## Ta2GeB (space group P63/mmc)
r²SCAN results
DOS near EF (about ±0.2 eV): 0.419 states/eV per atom

## Cs2KCdF6 (space group C2/m)
HISS results
calculated Eg: 0.0 eV